DFT results

Calculations on a neutral Y vacancy in LaYCu₂O₂Te₂ (space group P4mm) (in the yttrium-rich limit) with DFT (r2SCAN) yield a formation energy without structural relaxation of 8.73 eV.
Calculations on a statistically disordered mixed crystal of HfS₀.₄₈₁Te₁.₅₁₉ (space group P-3m1) with r2SCAN+rVV10 yield a cell volume per atom of 29.4 Å^3/atom.
Calculations on YAg₂In (111) (space group Fm-3m) (terminated by a half-occupied layer of Ag, with Y beneath) with DFT (r2SCAN) yield an E_vac − EF of 3.42 eV.
Calculations on YPS₄ (space group C2/m) with r2SCAN+rVV10 yield a minimum phosphorus–sulfur bond distance d_min of 2.01 Å and a minimum yttrium–sulfur bond distance d_min of 2.69 Å.
Calculations on interstitial O in Mg₆ZrO₈ (space group Fm-3m) with hybrid DFT (HSE06) (remark: further charges may be stable; The perfect crystal gains by a distortion that a defect or a carrier set off in another calculation, so it is probably unstable at 0 K, and these numbers are for the undistorted form) yield a (0/-) defect level above the top of the valence band of 2.29 eV, a (0/-) defect level below the bottom of the conduction band of 3.92 eV, a (-/2-) defect level above the top of the valence band of 3.64 eV and a (-/2-) defect level below the bottom of the conduction band of 2.57 eV.
Calculations on an In vacancy in In₂Se₃ (space group Cc) (Wyckoff 4a (0, 0.08, 0), at the chemical potential limit that most favors the defect) with r2SCAN+rVV10 with HSE06 band edges (remark: further charges may be stable) yield a defect formation energy with EF halfway between the VBM and CBM of 1.44 eV.
With DFT (r2SCAN), we obtain for GdY₁₅O₂₄ (110) (space group C2) (YO₃-terminated, with 2 Y beneath, from the bulk band edges) an ionisation energy of 5.05 eV.
With r2SCAN+rVV10, we obtain for Ba₄In₂O₇ (021) (space group Cmcm) (terminated by a half-occupied layer of In, with Ba beneath) a surface energy of 0.90 J m⁻².